DFT results

| formula | space group | theory | result | measured |
|---|---|---|---|---|
| HfNb3N6 | P21/m | r²SCAN | density 8.79 g/cm³; energy above competing phases 23 meV/atom; cohesive energy 6.71 eV/atom; states at Fermi level 0.13 per eV per atom | - |
| NaLi₁₁Cu₆Sn₆ | P3m1 | r2SCAN+rVV10 | density 5.32 g/cm³; cohesive energy 2.99 eV/atom; states at Fermi level 0.267 per eV per atom | - |
| Rh₂AlGe | P4/mmm | r²SCAN | density 9.25 g/cm³; energy above competing phases 179 meV/atom; cohesive energy 5.27 eV/atom; states at Fermi level 0.41 per eV per atom | - |
| Bi₂₃MoSe₃₀S₆ | Cm | r2SCAN+rVV10 | density 7.01 g/cm³; energy above competing phases 112 meV/atom; cohesive energy 3.09 eV/atom | - |
| cubic TiP₂O₇ | Pa3̄ | r2SCAN+U | density 2.73 g/cm³; energy above competing phases 27 meV/atom | TiP2O7 (cubic, Pa-3): density 3.106 g/cm³ (x-ray data) |
| RbCuSi₂ | Fd3̄m | r²SCAN | density 3.58 g/cm³; energy above competing phases 73 meV/atom; cohesive energy 3.52 eV/atom; states at Fermi level 0.06 per eV per atom | - |
| Cs4Sn2Te7 | C2 | r2SCAN+rVV10 | density 4.59 g/cm³; energy above competing phases 27 meV/atom; cohesive energy 2.92 eV/atom | Cs4Sn2Te7 (monoclinic): density 4.64 g/cm³ (calculated from lattice parameters, X-ray) |
| Ti2OsIr2Ge2 | F-43m | r²SCAN | density 12.51 g/cm³; energy above competing phases -39 meV/atom; cohesive energy 6.35 eV/atom | - |
| Ba₂NiF₆ | P3̄m1 | r2SCAN+U+rVV10 | density 5.86 g/cm³; energy above competing phases -22 meV/atom | - |
| InS | Cm | r2SCAN+rVV10 | density 4.65 g/cm³; energy above competing phases 36 meV/atom; cohesive energy 3.52 eV/atom | InS (orthorhombic, Pnnm): density 5.2 g/cm³ (298 K) |
| BaY₃Pt₄ | Pmmn | r²SCAN | density 10.21 g/cm³; energy above competing phases 43 meV/atom; cohesive energy 5.83 eV/atom; states at Fermi level 0.58 per eV per atom | - |
| Cu₁₁As | P4/mmm | r²SCAN | density 9.02 g/cm³; energy above competing phases 20 meV/atom; cohesive energy 3.79 eV/atom; states at Fermi level 0.30 per eV per atom | - |